Computed values

We ran rev-vdW-DF2 on the reaction Mo(CH2CHCH2)Cp(CO)2* → Mo(CH2CHCH2)(CO)2* + (Cp)* on Mo(321) precovered with 1.8 (Cp) per nm² (1.67 nm² cell) (remark: this method missed its lab check on clean surfaces' barriers; the barrier may be far too high, as the path may not begin at the reactant's lowest pose; a lower path, on which other bonds change too, may exist; the clean surface was searched harder than the layer; only an estimate, as no saddle converged) and found that its energy of the transition state less that on the clean surface, both relative to the gas is 4.81 eV.